According to r2SCAN+rVV10, cubic NaHg4SbTe3 in P-43m has a D_calc of 7.55 g/cc, an E_compound − E_competing phases of 43 meV atom⁻¹, a cohesion energy of 1.83 eV per atom and an electronic density of states at the Fermi level N(E_F) of 0.01 per eV per atom.
At the r2SCAN level, orthorhombic Sr2ZnO2(SeO4) in P212121 shows a net spin moment of 0.00 μ_B/atom.
According to r2SCANh, wolframite-type indium vanadate has a calculated direct band gap of 2.83 eV, a D_calc of 5.85 g/cc and an E_compound − E_competing phases of 65 meV atom⁻¹. Experiment gives InVO4 (phase not stated) a density of 4.61 g/cm³ (crystalline phase).
At the PET-MAD, harmonic, on a structure that the potential relaxed and DFT didn't level, Zr2SnO6 in Pbcn shows a lowest zone-center optical phonon frequency (MLIP, imaginary shown as negative) of 75 cm⁻¹, a highest Γ-point phonon frequency without LO-TO splitting (machine-learning potential) of 803 cm⁻¹, a minimum phonon frequency over cell-doubling q-points with a machine-learned interatomic potential (negative values denote imaginary frequencies) of 44 cm⁻¹, a wavenumber of the largest imaginary mode from a machine-learned force field (written as negative, 0 if absent) of 0 cm⁻¹, a highest phonon wavenumber calculated with a machine-learning force field of 803 cm⁻¹ and a first moment of the normalised phonon DOS from a machine-learned potential of 363 cm⁻¹.
At the r2SCAN+U level, rhombohedral ZrVO3 in R3c shows an incompressibility of 174 GPa.
According to r2SCAN+rVV10, monoclinic ArSe2 in P2 has a net spin moment of 0.00 μ_B/atom.
At the r2SCAN level, hexagonal NiZn2Al in P63/mmc shows a net spin moment of 0.00 μ_B/atom.
According to r2SCAN+DMFT at 600 K with a fixed double counting, paramagnetic, cubic LiNbFeGa in F-43m (double counting: fixed, bands: r2scan, kelvin: 600) has a DMFT bandgap E_g in the PM phase of 0.0 eV, a largest long-lived local moment along one axis in paramagnetic DMFT of 0.81 Bohr magnetons and a largest single-axis instantaneous local moment from dynamical mean-field theory of 1.86 Bohr magnetons.
At the G0W0 with spin-orbit coupling level, monoclinic HfSe2S in P21/m shows a calculated E_g of 1.36 eV.
According to r2SCAN, the (118) face of tetragonal Lu2Ta3ReRu8OsSn5 in I-4m2 has a γ_surf of 2.26 J m⁻².
According to r2SCAN, orthorhombic Y4B in Pmma (remark: the magnetic order is undecided) has a largest atomic magnetic moment of 0.46 Bohr magnetons, a magnetic polarization J of 0.21 T, an abs((N_↑ − N_↓)/(N_↑ + N_↓)) at E_F of 4 % and an energy change from FM to the most stable non-FM ordering of 0.0 meV per magnetic atom.
According to r2SCAN, the (101) face of tetragonal Mn2Ir in I4/mmm has a γ_surf of 2.48 J m⁻².